With ωB97M-V/SMD//B3LYP-D4, we obtain for Si–O bond scission in Si(OH)2F-OSiH3, a molecular model of SiO2, via acidic hydrolysis with H3O⁺ in water (no further explicit waters, etchant at 1 mol/L, associative path) (remark: this method missed its lab check; with so few waters the separated reactants lie too high, so the etchant seems too reactive) a gas-phase electronic contribution to the activation free energy at 25 °C of -80.4 kJ/mol, a continuum solvation contribution to the Gibbs energy of activation at 25 °C of 125.7 kJ/mol, a ΔZPE‡ at 25 °C of 1.9 kJ/mol, a thermal enthalpy part of the Gibbs energy barrier at 25 °C of -1.2 kJ/mol and an entropic component of the activation free energy (−TΔS, 25 °C) of 36.9 kJ/mol.
With ωB97M-V/SMD//B3LYP-D4, we obtain for the oxidative attack of HO2⁻ on the Si–Si bond of the SiH2(SiH3)–SiH3 cluster model of Si in water (3 further explicit waters, etchant at 1 mol/L, multistep oxidation) (remark: this method missed its lab check) a gas-phase electronic contribution to the activation free energy at 25 °C of -80.5 kJ/mol, a continuum solvation contribution to the Gibbs energy of activation at 25 °C of 76.9 kJ/mol, a ΔZPE‡ at 25 °C of 3.9 kJ/mol, a thermal enthalpy part of the Gibbs energy barrier at 25 °C of 1.5 kJ/mol and an entropic component of the activation free energy (−TΔS, 25 °C) of 47.0 kJ/mol.
Calculations on the aqueous cleavage of the Si-O bond of SiF3-OPO(OH)2 (a cluster model of phosphosilicate glass) by HF (3 further explicit waters, etchant at 1 mol/L, associative path) with ωB97M-V/SMD//B3LYP-D4 (remark: this method missed its lab check) yield a gas-phase electronic contribution to the activation free energy at 25 °C of 122.9 kJ/mol, a continuum solvation contribution to the Gibbs energy of activation at 25 °C of -79.6 kJ/mol, a ΔZPE‡ at 25 °C of -4.4 kJ/mol, a thermal enthalpy part of the Gibbs energy barrier at 25 °C of -0.9 kJ/mol and an entropic component of the activation free energy (−TΔS, 25 °C) of 1.6 kJ/mol.
With ωB97M-V/SMD//B3LYP-D4, we obtain for Zn-O bond cleavage in Zn(OH)(H2O)2-OIn(OH)2(H2O) (a cluster model for In, Ga, Zn or Sn oxides such as IGZO or ITO) by aqueous H3PO4 (3 further explicit waters, etchant at 1 mol/L, a path on which the metal first binds the new group) (remark: this method missed its lab check; the metal has fewer neighbors than in many solids, so may react far more easily than its film; the metal may hold too few waters; ωB97M-V's barriers on metals are below measured ones; forms with a further bridge, which can be much lower, were left out) a gas-phase electronic contribution to the activation free energy at 25 °C of 47.1 kJ/mol, a continuum solvation contribution to the Gibbs energy of activation at 25 °C of -2.3 kJ/mol, a ΔZPE‡ at 25 °C of -11.6 kJ/mol, a thermal enthalpy part of the Gibbs energy barrier at 25 °C of -1.4 kJ/mol and an entropic component of the activation free energy (−TΔS, 25 °C) of 1.5 kJ/mol.
Calculations on the wet-etch step in which aqueous OH⁻ breaks the Si-O bond of the SiO2 cluster model Si(OH)2F-OSiH3 (1 further explicit water, etchant at 1 mol/L, associative path) with ωB97M-V/SMD//B3LYP-D4 (remark: this method missed its lab check; with so few waters the separated reactants lie too high, so the etchant seems too reactive) yield a gas-phase electronic contribution to the activation free energy at 25 °C of 20.2 kJ/mol, a continuum solvation contribution to the Gibbs energy of activation at 25 °C of 24.6 kJ/mol, a ΔZPE‡ at 25 °C of -2.8 kJ/mol, a thermal enthalpy part of the Gibbs energy barrier at 25 °C of -3.8 kJ/mol and an entropic component of the activation free energy (−TΔS, 25 °C) of 10.0 kJ/mol.
Calculations on aqueous-phase scission of the aluminum–oxygen bond in AlF2(H2O)-OAl(OH)2(H2O) (a molecular model for Al2O3) by HF (3 further explicit waters, etchant at 1 mol/L, a path on which the metal first binds the new group) with ωB97M-V/SMD//B3LYP-D4 (remark: this method missed its lab check; the metal has fewer neighbors than in many solids, so may react far more easily than its film; the metal may hold too few waters; ωB97M-V's barriers on metals are below measured ones; forms with a further bridge, which can be much lower, were left out) yield a gas-phase electronic contribution to the activation free energy at 25 °C of 50.2 kJ/mol, a continuum solvation contribution to the Gibbs energy of activation at 25 °C of -28.5 kJ/mol, a ΔZPE‡ at 25 °C of 0.3 kJ/mol, a thermal enthalpy part of the Gibbs energy barrier at 25 °C of -3.7 kJ/mol and an entropic component of the activation free energy (−TΔS, 25 °C) of 8.3 kJ/mol.
With ωB97M-V/SMD//B3LYP-D4, we obtain for the attack of the F⁻ ion on Si(SiH3)3–Cl (a cluster mimicking halogen-etched silicon) with Si–Cl bond cleavage under aqueous conditions (2 further explicit waters, etchant at 1 mol/L, associative path) (remark: this method missed its lab check; rough, as its top isn't a saddle) a gas-phase electronic contribution to the activation free energy at 25 °C of 117.1 kJ/mol, a continuum solvation contribution to the Gibbs energy of activation at 25 °C of -63.9 kJ/mol, a ΔZPE‡ at 25 °C of -5.1 kJ/mol, a thermal enthalpy part of the Gibbs energy barrier at 25 °C of 1.7 kJ/mol and an entropic component of the activation free energy (−TΔS, 25 °C) of -6.9 kJ/mol.
Calculations on the aqueous cleavage of the Si-O bond of Si(CH3)(OH)2-OSi(OH)3 (a cluster model of a low-k organosilicate) by water (helped by H3PO4) (3 further explicit waters, etchant at 1 mol/L, direct path with no adduct) with ωB97M-V/SMD//B3LYP-D4 (remark: this method missed its lab check) yield a gas-phase electronic contribution to the activation free energy at 25 °C of -56.1 kJ/mol, a continuum solvation contribution to the Gibbs energy of activation at 25 °C of 65.4 kJ/mol, a ΔZPE‡ at 25 °C of 11.4 kJ/mol, a thermal enthalpy part of the Gibbs energy barrier at 25 °C of -6.3 kJ/mol and an entropic component of the activation free energy (−TΔS, 25 °C) of 71.4 kJ/mol.
With ωB97M-V/SMD//B3LYP-D4, we obtain for the breaking of the Si–H bond in Si(OH)F2-H by aqueous HF2⁻ (3 further explicit waters, etchant at 1 mol/L, associative path) (remark: this method missed its lab check) a gas-phase electronic contribution to the activation free energy at 25 °C of 81.7 kJ/mol, a continuum solvation contribution to the Gibbs energy of activation at 25 °C of -16.7 kJ/mol, a ΔZPE‡ at 25 °C of -11.0 kJ/mol, a thermal enthalpy part of the Gibbs energy barrier at 25 °C of -3.6 kJ/mol and an entropic component of the activation free energy (−TΔS, 25 °C) of 7.4 kJ/mol.
Calculations on aqueous-phase scission of the tantalum–oxygen bond in TaO(OH)2-OTaO(OH)2 (a molecular model for Ta2O5) by NH3 (3 further explicit waters, etchant at 1 mol/L, a path on which the metal first binds the new group) with ωB97M-V/SMD//B3LYP-D4 (remark: this method missed its lab check; the metal has fewer neighbors than in many solids, so may react far more easily than its film; the metal may hold too few waters; ωB97M-V's barriers on metals are below measured ones; forms with a further bridge, which can be much lower, were left out) yield a gas-phase electronic contribution to the activation free energy at 25 °C of 33.7 kJ/mol, a continuum solvation contribution to the Gibbs energy of activation at 25 °C of 27.6 kJ/mol, a ΔZPE‡ at 25 °C of 3.4 kJ/mol, a thermal enthalpy part of the Gibbs energy barrier at 25 °C of -3.2 kJ/mol and an entropic component of the activation free energy (−TΔS, 25 °C) of 5.9 kJ/mol.
Calculations on the aqueous oxidation of the Si-Si bond of Si(OH)F-Si on an edge of a ten-atom cage cut from silicon and capped with H, as on a (100) face (a cluster model of silicon) by peracetic acid (3 further explicit waters, etchant at 1 mol/L, multistep oxidation) with ωB97M-V/SMD//B3LYP-D4 (remark: this method missed its lab check) yield a gas-phase electronic contribution to the activation free energy at 25 °C of 64.1 kJ/mol, a continuum solvation contribution to the Gibbs energy of activation at 25 °C of -57.0 kJ/mol, a ΔZPE‡ at 25 °C of 0.2 kJ/mol, a thermal enthalpy part of the Gibbs energy barrier at 25 °C of -1.9 kJ/mol and an entropic component of the activation free energy (−TΔS, 25 °C) of 62.3 kJ/mol.
Calculations on the aqueous cleavage of the Si-N bond of Si(NH2)2F-NHSiH3 (a cluster model of silicon nitride) by NH2O⁻ (3 further explicit waters, etchant at 1 mol/L, associative path) with ωB97M-V/SMD//B3LYP-D4 (remark: this method missed its lab check; probably overstates the barrier, as another protonated group would leave first; ωB97M-V's Si-N barriers are far below those from measured etch rates) yield a gas-phase electronic contribution to the activation free energy at 25 °C of 15.3 kJ/mol, a continuum solvation contribution to the Gibbs energy of activation at 25 °C of 45.1 kJ/mol, a ΔZPE‡ at 25 °C of -4.9 kJ/mol, a thermal enthalpy part of the Gibbs energy barrier at 25 °C of -1.1 kJ/mol and an entropic component of the activation free energy (−TΔS, 25 °C) of 4.1 kJ/mol.
Calculations on Si-O scission by HF2⁻(aq) in Si(OH)3-OTi(OH)3 (Ti silicate cluster) (3 further explicit waters, etchant at 1 mol/L, associative path) with ωB97M-V/SMD//B3LYP-D4 (remark: this method missed its lab check; the metal has fewer neighbors than in many solids, so may react far more easily than its film; the metal may hold too few waters; forms with a further bridge, which can be much lower, were left out) yield a gas-phase electronic contribution to the activation free energy at 25 °C of 13.5 kJ/mol, a continuum solvation contribution to the Gibbs energy of activation at 25 °C of 26.3 kJ/mol, a ΔZPE‡ at 25 °C of 3.5 kJ/mol, a thermal enthalpy part of the Gibbs energy barrier at 25 °C of -4.8 kJ/mol and an entropic component of the activation free energy (−TΔS, 25 °C) of 10.9 kJ/mol.
With ωB97M-V/SMD//B3LYP-D4, we obtain for the rupture of the Si–N linkage upon HF2⁻ attack on Si(NHSiH3)2(OH)–NHSiH3 (a molecular model of silicon nitride) in aqueous media (3 further explicit waters, etchant at 1 mol/L, associative path) (remark: this method missed its lab check; ωB97M-V's Si-N barriers are far below those from measured etch rates) a gas-phase electronic contribution to the activation free energy at 25 °C of -105.5 kJ/mol, a continuum solvation contribution to the Gibbs energy of activation at 25 °C of 85.9 kJ/mol, a ΔZPE‡ at 25 °C of 14.6 kJ/mol, a thermal enthalpy part of the Gibbs energy barrier at 25 °C of -2.9 kJ/mol and an entropic component of the activation free energy (−TΔS, 25 °C) of 61.7 kJ/mol.
With ωB97M-V/SMD//B3LYP-D4, we obtain for Zr–N bond scission by HF(aq) in the Zr(OH)3-NH2 cluster model of an oxidized Zr nitride surface (3 further explicit waters, etchant at 1 mol/L, a path on which the metal first binds the new group) (remark: this method missed its lab check; the metal has fewer neighbors than in many solids, so may react far more easily than its film; the metal may hold too few waters; ωB97M-V's barriers on metals are below measured ones) a gas-phase electronic contribution to the activation free energy at 25 °C of 52.0 kJ/mol, a continuum solvation contribution to the Gibbs energy of activation at 25 °C of -2.6 kJ/mol, a ΔZPE‡ at 25 °C of -0.4 kJ/mol, a thermal enthalpy part of the Gibbs energy barrier at 25 °C of -1.7 kJ/mol and an entropic component of the activation free energy (−TΔS, 25 °C) of 2.3 kJ/mol.
With ωB97M-V/SMD//B3LYP-D4, we obtain for the ring-opening reaction between aqueous HF2⁻ and the strained-SiO2 model compound Si(OH)2O(SiH2O) via Si–O scission at Si(OH)2-O (3 further explicit waters, etchant at 1 mol/L, associative path) (remark: this method missed its lab check) a gas-phase electronic contribution to the activation free energy at 25 °C of -124.9 kJ/mol, a continuum solvation contribution to the Gibbs energy of activation at 25 °C of 77.0 kJ/mol, a ΔZPE‡ at 25 °C of 10.6 kJ/mol, a thermal enthalpy part of the Gibbs energy barrier at 25 °C of -2.9 kJ/mol and an entropic component of the activation free energy (−TΔS, 25 °C) of 59.1 kJ/mol.
With ωB97M-V/SMD//B3LYP-D4, we obtain for aqueous-phase scission of the niobium–oxygen bond in NbO(OH)2-ONbO(OH)2 (a molecular model for Nb2O5) by HF (3 further explicit waters, etchant at 1 mol/L, a path on which the metal first binds the new group) (remark: this method missed its lab check; a lower path may exist; the metal has fewer neighbors than in many solids, so may react far more easily than its film; the metal may hold too few waters; ωB97M-V's barriers on metals are below measured ones; forms with a further bridge, which can be much lower, were left out) a gas-phase electronic contribution to the activation free energy at 25 °C of 59.2 kJ/mol, a continuum solvation contribution to the Gibbs energy of activation at 25 °C of 24.7 kJ/mol, a ΔZPE‡ at 25 °C of -9.2 kJ/mol, a thermal enthalpy part of the Gibbs energy barrier at 25 °C of -0.3 kJ/mol and an entropic component of the activation free energy (−TΔS, 25 °C) of 0.1 kJ/mol.
Calculations on the aqueous cleavage of the Si-O bond of Si(CH3)-O at a corner of the cage Si4O6, whose other corners bear H (a cluster model of a low-k organosilicate) by HF (3 further explicit waters, etchant at 1 mol/L, associative path) with ωB97M-V/SMD//B3LYP-D4 (remark: this method missed its lab check) yield a gas-phase electronic contribution to the activation free energy at 25 °C of 5.0 kJ/mol, a continuum solvation contribution to the Gibbs energy of activation at 25 °C of -1.8 kJ/mol, a ΔZPE‡ at 25 °C of 3.0 kJ/mol, a thermal enthalpy part of the Gibbs energy barrier at 25 °C of 0.4 kJ/mol and an entropic component of the activation free energy (−TΔS, 25 °C) of 51.9 kJ/mol.
With ωB97M-V/SMD//B3LYP-D4, we obtain for the aqueous cleavage of the Ge-O bond of GeCl3-OGeH3 (a cluster model of GeO2) by H3PO4 (3 further explicit waters, etchant at 1 mol/L, associative path) (remark: this method missed its lab check) a gas-phase electronic contribution to the activation free energy at 25 °C of -44.0 kJ/mol, a continuum solvation contribution to the Gibbs energy of activation at 25 °C of 27.8 kJ/mol, a ΔZPE‡ at 25 °C of 9.3 kJ/mol, a thermal enthalpy part of the Gibbs energy barrier at 25 °C of -3.1 kJ/mol and an entropic component of the activation free energy (−TΔS, 25 °C) of 67.8 kJ/mol.
With ωB97M-V/SMD//B3LYP-D4, we obtain for the Si-O bond-breaking step in wet etching of low-k SiCOH (modeled by the Si(CH3)2(OH)-OSi(OH)3 cluster) by aqueous HF2⁻ (3 further explicit waters, etchant at 1 mol/L, direct path with no adduct) (remark: this method missed its lab check; a lower path may exist) a gas-phase electronic contribution to the activation free energy at 25 °C of -41.2 kJ/mol, a continuum solvation contribution to the Gibbs energy of activation at 25 °C of 60.5 kJ/mol, a ΔZPE‡ at 25 °C of 10.2 kJ/mol, a thermal enthalpy part of the Gibbs energy barrier at 25 °C of 1.4 kJ/mol and an entropic component of the activation free energy (−TΔS, 25 °C) of 48.3 kJ/mol.
Calculations on the aqueous cleavage of the Al-O bond of Al(OH)F(H2O)-OAl(OH)2(H2O) (a cluster model of Al2O3) by HF with H3O⁺ (3 further explicit waters, etchant at 1 mol/L, its parts already together, a path on which the metal first binds the new group) with ωB97M-V/SMD//B3LYP-D4 (remark: this method missed its lab check; the metal has fewer neighbors than in many solids, so may react far more easily than its film; the metal may hold too few waters; ωB97M-V's barriers on metals are below measured ones; forms with a further bridge, which can be much lower, were left out) yield a gas-phase electronic contribution to the activation free energy at 25 °C of 38.6 kJ/mol, a continuum solvation contribution to the Gibbs energy of activation at 25 °C of 19.5 kJ/mol, a ΔZPE‡ at 25 °C of -3.8 kJ/mol, a thermal enthalpy part of the Gibbs energy barrier at 25 °C of -0.6 kJ/mol and an entropic component of the activation free energy (−TΔS, 25 °C) of -0.2 kJ/mol.
With ωB97M-V/SMD//B3LYP-D4, we obtain for the aqueous cleavage of the Si-O bond of Si(OSiH3)2(SiH3)-OSiH3 (a cluster model of silicon's native oxide) by water (helped by H3PO4) (3 further explicit waters, etchant at 1 mol/L, direct path with no adduct) (remark: this method missed its lab check) a gas-phase electronic contribution to the activation free energy at 25 °C of 32.8 kJ/mol, a continuum solvation contribution to the Gibbs energy of activation at 25 °C of -5.3 kJ/mol, a ΔZPE‡ at 25 °C of 2.6 kJ/mol, a thermal enthalpy part of the Gibbs energy barrier at 25 °C of -4.1 kJ/mol and an entropic component of the activation free energy (−TΔS, 25 °C) of 70.8 kJ/mol.
Calculations on aqueous-phase scission of the silicon–oxygen bond in SiF3-OSi(OH)F2 (a molecular model for SiO2) by H3PO4 (3 further explicit waters, etchant at 1 mol/L, associative path) with ωB97M-V/SMD//B3LYP-D4 (remark: this method missed its lab check) yield a gas-phase electronic contribution to the activation free energy at 25 °C of 122.6 kJ/mol, a continuum solvation contribution to the Gibbs energy of activation at 25 °C of -83.5 kJ/mol, a ΔZPE‡ at 25 °C of 4.4 kJ/mol, a thermal enthalpy part of the Gibbs energy barrier at 25 °C of -3.0 kJ/mol and an entropic component of the activation free energy (−TΔS, 25 °C) of 7.2 kJ/mol.
Calculations on the aqueous scission of the titanium–oxygen bond in Ti(OH)2F-OTi(OH)3 (a molecular model for TiO2) by HF in the presence of H3O⁺ (3 further explicit waters, etchant at 1 mol/L, its parts already together, a path on which the metal first binds the new group) with ωB97M-V/SMD//B3LYP-D4 (remark: this method missed its lab check; the metal has fewer neighbors than in many solids, so may react far more easily than its film; the metal may hold too few waters; ωB97M-V's barriers on metals are below measured ones; forms with a further bridge, which can be much lower, were left out) yield a gas-phase electronic contribution to the activation free energy at 25 °C of 39.6 kJ/mol, a continuum solvation contribution to the Gibbs energy of activation at 25 °C of 26.6 kJ/mol, a ΔZPE‡ at 25 °C of -6.0 kJ/mol, a thermal enthalpy part of the Gibbs energy barrier at 25 °C of -2.5 kJ/mol and an entropic component of the activation free energy (−TΔS, 25 °C) of 4.5 kJ/mol.
With ωB97M-V/SMD//B3LYP-D4, we obtain for the aqueous cleavage of the Si-F bond of Si(OH)3-F by water (3 further explicit waters, in pure water, associative path) (remark: this method missed its lab check) a gas-phase electronic contribution to the activation free energy at 25 °C of 13.1 kJ/mol, a continuum solvation contribution to the Gibbs energy of activation at 25 °C of 3.8 kJ/mol, a ΔZPE‡ at 25 °C of 11.1 kJ/mol, a thermal enthalpy part of the Gibbs energy barrier at 25 °C of -5.2 kJ/mol and an entropic component of the activation free energy (−TΔS, 25 °C) of 53.3 kJ/mol.
Calculations on the aqueous-phase scission of the Si-O linkage by HF in the Si(CH3)(OH)2-OSiH3 cluster representing a low-κ SiCOH dielectric (3 further explicit waters, etchant at 1 mol/L, associative path) with ωB97M-V/SMD//B3LYP-D4 (remark: this method missed its lab check) yield a gas-phase electronic contribution to the activation free energy at 25 °C of -8.1 kJ/mol, a continuum solvation contribution to the Gibbs energy of activation at 25 °C of 14.5 kJ/mol, a ΔZPE‡ at 25 °C of 11.7 kJ/mol, a thermal enthalpy part of the Gibbs energy barrier at 25 °C of -2.9 kJ/mol and an entropic component of the activation free energy (−TΔS, 25 °C) of 56.2 kJ/mol.
Calculations on Si–N bond scission in Si(NH2)3-N(CH3)SiH3, a molecular model of SiCN, via acidic hydrolysis with H3O⁺ in water (3 further explicit waters, etchant at 1 mol/L, associative path) with ωB97M-V/SMD//B3LYP-D4 (remark: this method missed its lab check; probably overstates the barrier, as another protonated group would leave first; ωB97M-V's Si-N barriers are far below those from measured etch rates) yield a gas-phase electronic contribution to the activation free energy at 25 °C of 97.2 kJ/mol, a continuum solvation contribution to the Gibbs energy of activation at 25 °C of -27.4 kJ/mol, a ΔZPE‡ at 25 °C of -6.5 kJ/mol, a thermal enthalpy part of the Gibbs energy barrier at 25 °C of -5.2 kJ/mol and an entropic component of the activation free energy (−TΔS, 25 °C) of 11.6 kJ/mol.
Calculations on the aqueous oxidation of the Si-Si bond of SiH2(OH)-SiH2PH2 (a cluster model of phosphorus-doped silicon) by HO2⁻ (3 further explicit waters, etchant at 1 mol/L, multistep oxidation) with ωB97M-V/SMD//B3LYP-D4 (remark: this method missed its lab check) yield a gas-phase electronic contribution to the activation free energy at 25 °C of 9.9 kJ/mol, a continuum solvation contribution to the Gibbs energy of activation at 25 °C of 12.4 kJ/mol, a ΔZPE‡ at 25 °C of 3.2 kJ/mol, a thermal enthalpy part of the Gibbs energy barrier at 25 °C of -4.5 kJ/mol and an entropic component of the activation free energy (−TΔS, 25 °C) of 11.6 kJ/mol.
With ωB97M-V/SMD//B3LYP-D4, we obtain for the attack of aqueous HF2⁻ on SiGe beneath its native oxide (modeled by the Ge(OSiH3)2(SiH3)-SiH3 cluster) with rupture of the Ge–Si bond (3 further explicit waters, etchant at 1 mol/L, associative path) (remark: this method missed its lab check; rough, as its top isn't a saddle; ωB97M-V's barriers for Ge and SiGe are far above those from measured etch rates) a gas-phase electronic contribution to the activation free energy at 25 °C of 18.7 kJ/mol, a continuum solvation contribution to the Gibbs energy of activation at 25 °C of 62.9 kJ/mol, a ΔZPE‡ at 25 °C of 4.4 kJ/mol, a thermal enthalpy part of the Gibbs energy barrier at 25 °C of 0.2 kJ/mol and an entropic component of the activation free energy (−TΔS, 25 °C) of 55.7 kJ/mol.
Calculations on the aqueous cleavage of the Ge-O bond of Ge(OH)3-OSiH3 (a cluster model of SiGe's oxide) by H2PO4⁻ (3 further explicit waters, etchant at 1 mol/L, associative path) with ωB97M-V/SMD//B3LYP-D4 (remark: this method missed its lab check) yield a gas-phase electronic contribution to the activation free energy at 25 °C of -141.9 kJ/mol, a continuum solvation contribution to the Gibbs energy of activation at 25 °C of 113.4 kJ/mol, a ΔZPE‡ at 25 °C of -0.7 kJ/mol, a thermal enthalpy part of the Gibbs energy barrier at 25 °C of -1.2 kJ/mol and an entropic component of the activation free energy (−TΔS, 25 °C) of 60.8 kJ/mol.
With ωB97M-V/SMD//B3LYP-D4, we obtain for the rupture of the Si–Br bond in SiH3-Br on reaction with F⁻ in aqueous medium (3 further explicit waters, etchant at 1 mol/L, associative path) (remark: this method missed its lab check; rough, as its top isn't a saddle) a gas-phase electronic contribution to the activation free energy at 25 °C of -26.0 kJ/mol, a continuum solvation contribution to the Gibbs energy of activation at 25 °C of 10.7 kJ/mol, a ΔZPE‡ at 25 °C of 4.3 kJ/mol, a thermal enthalpy part of the Gibbs energy barrier at 25 °C of 3.9 kJ/mol and an entropic component of the activation free energy (−TΔS, 25 °C) of 37.8 kJ/mol.
With ωB97M-V/SMD//B3LYP-D4, we obtain for the Si-O bond-breaking step in the wet etch of Si(OH)3-OSn(OH)3 (cluster model of Sn silicate) by aqueous F⁻ (3 further explicit waters, etchant at 1 mol/L, associative path) (remark: this method missed its lab check; the metal has fewer neighbors than in many solids, so may react far more easily than its film; the metal may hold too few waters; forms with a further bridge, which can be much lower, were left out) a gas-phase electronic contribution to the activation free energy at 25 °C of 73.0 kJ/mol, a continuum solvation contribution to the Gibbs energy of activation at 25 °C of -7.9 kJ/mol, a ΔZPE‡ at 25 °C of -10.2 kJ/mol, a thermal enthalpy part of the Gibbs energy barrier at 25 °C of -4.7 kJ/mol and an entropic component of the activation free energy (−TΔS, 25 °C) of 10.8 kJ/mol.